When the (11-20) surface of Zr2SbP (P63/mmc) (t_film = 9.5 Å) is calculated with PBEsol, the calculated band gap is 0.00 eV. When the (110) surface of intermetallic HfZrAg (P4/mmm) (t_film = 9.0 Å) is calculated with PET-MAD-S 1.6 (machine-learned potential), the surface formation energy is 1.91 J/m². Experimentally, Co2MnSi (Fm-3m) has an ordered moment of 3.57 μB (Heusler, for Mn). We ran SCAN+rVV10 on L21 Co2MnSi and found that its electronic density of states near the Fermi level (within about 0.4 eV) is 0.303 states/eV per atom, its spin polarization ratio near the Fermi energy is 90.56 % and its highest spin magnetic moment among all atomic sites is 3.132 μ_B. We ran MACE-MPA-0+D3(BJ) (machine-learned potential) on Sr2Zr3O8 (C2/m) and found that its formation enthalpy is -3.45 eV per atom. When Mg2NbIr (F-43m) is calculated with PBEsol, the average volume per atom is 16.2 Å³ per atom. We ran PBEsol on intermetallic Sc2Cu4AlGa5 (Cmmm) and found that its average volume per atom is 15.2 Å³ per atom. We ran PBEsol on the (110) surface of intermetallic ScAgZn2 (F-43m) (t_film = 4.5 Å) and found that its electron work function is 4.11 eV. We ran r2SCAN+rVV10 on a neutral interstitial O atom in intermetallic Ca3YAu4 (Im-3m) (simulation box of 32 atoms) and found that its electronic density of states near the Fermi level (within about 0.4 eV) is 0.542 states/eV per atom. We ran MACE-MPA-0 (machine-learned potential) on HgSr2AsSb (Cmc21) and found that its bulk modulus is 34 GPa. When a neutral Au vacancy (next to 7 Au, 3 In and 2 Pd) in intermetallic PdAu4In (C2/m) (simulation box of 36 atoms) is calculated with r2SCAN+SOC, the electronic density of states near the Fermi level (within about 0.4 eV) is 0.317 states/eV per atom. We ran MS2 on a neutral Na-on-Ag antisite in Na2AgPO4 (I-42m) (32-atom cell, from the pure elements) (remark: doubtful: it includes the strain energy of another functional's geometry) and found that its defect formation enthalpy ΔHf is -3.14 eV. We ran PBEsol on Zn substituting for Ni in TiNiAg (I4mm) (1 in 9) and found that its energy of substitution is 0.43 eV.